DFT results

HISS gives CaCrOTe in Pmn21 (remark: doubtful: it relaxed to a cell whose proportions differ from the given one's by over 8%) a magnetization M of 0.00 μB per atom.
DFT (r2SCAN) predicts that Co$_2$Pt$_2$CuAl in P4mm, No. 99 has a magnetization M of 0.66 μB per atom.
rev-vdW-DF2 predicts that Mn$_3$PtP in P$\bar{4}$m2, No. 115 has a magnetization M of 0.00 μB per atom.
MVS gives Fe$_2$Co$_2$Ni$_3$Pt in Fmmm, No. 69 a magnetization M of 1.53 μB per atom.
DFT (r2SCAN) predicts that Mg$_2$Sc$_2$MoWO$_8$ in C2/m, No. 12 (remark: not the ground state; doubtful: a reported test of magnetic order or of stability may not show what is said of it) has a magnetization M of 0.00 μB per atom.
SOGGA gives BaCoAsO$_6$ in P312, No. 149 a magnetization M of 0.22 μB per atom.
WC gives CrMn$_2$Ni in Fm$\bar{3}$m, No. 225 (remark: doubtful) a magnetization M of 1.24 μB per atom.
WC predicts that Fe$_3$Co$_4$Ga in P4/mmm, No. 123 has a magnetization M of 1.77 μB per atom.
DFT-PBEsol gives PbNi$_2$Sn$_2$O$_7$ in I4/mmm, No. 139 (at the lattice parameters of BaNi$_2$Sn$_2$O$_7$) a magnetization M of 0.31 μB per atom.
AM05 gives MnPtF$_6$ in R$\bar{3}$, No. 148 (uniaxially strained by +3% along [11$\bar{2}$0], zero transverse strain) a magnetization M of 0.00 μB per atom.
r2SCAN+D3(BJ) predicts that VSSe in P3m1 has a magnetization M of 0.32 μB per atom.
hybrid DFT (HSE06) gives CoPtNi$_2$ in F222, No. 22 a magnetization M of 1.14 μB per atom.